Calculated properties

Within rev-vdW-DF2, subsurface interstitial H under the stepped Rh(211) surface (1.4 H atoms/nm², most stable site 2.15 to 4.3 Å deep) is found to have a height of H above the clean surface's top atoms of -3.77 Å, a distance from H to the nearest Rh of 1.93 Å and a Bader charge of H of -0.06 e.